First-principles data

Task: estimate the transition-state theory on r2SCAN+rVV10 result for (1-ethyl-1,4-cyclohexadiene)(ethylbenzene)ruthenium adsorbed on a full inhibitor layer of acetic acid (bound by AcOH + OH* → C2H3O2* + H2O; 3.4 per nm²), less one molecule per cell, on OH-terminated amorphous SiO2 (4.1 OH nm⁻²) (surface cell area 1.45 nm², p = 10 Pa) (remark: not checked against measurements; crowded by its periodic images; one patch of a glass that a learned potential made; the slab has a lower form; with estimated vibrations).
Answer: log10 θ_mol,eq (fractional, non-reactive) at 250 °C -8.3

Task: estimate the transition-state theory on optB88-vdW//r2SCAN+rVV10 result for HCOOH adsorbed on bare Cu(111) slab (surface cell area 0.88 nm², p = 10 Pa) (remark: not checked against measurements).
Answer: log10 θ_mol,eq (fractional, non-reactive) at 250 °C -7.9

Q: What does transition-state theory on optB88-vdW//r2SCAN+rVV10 give for tetrakis(dimethylamido)hafnium adsorbed on amorphous Si3N4 with 4.3 F and 4.3 NH per nm² (1.16 nm² cell, gas at 10 Pa) (remark: not checked against measurements; one patch of a glass that a learned potential made; the slab has a lower form)?
A: The log10 θ_mol,eq (fractional, non-reactive) at 250 °C is -4.9.

Task: estimate the transition-state theory on r2SCAN+rVV10 result for bis(ethylcyclopentadienyl)ruthenium adsorbed on a full inhibitor layer of aniline (bound by aniline + OH* → C6H6N* + H2O; 3.6 per nm²), less one molecule per cell, on Co native oxide surface model: wurtzite CoO(0001), 5.7 OH/nm², all bridging (surface cell area 1.40 nm², p = 10 Pa) (remark: not checked against measurements; the reference layer relaxed to a lower form; with estimated vibrations).
Answer: log10 θ_mol,eq (fractional, non-reactive) at 250 °C -4.7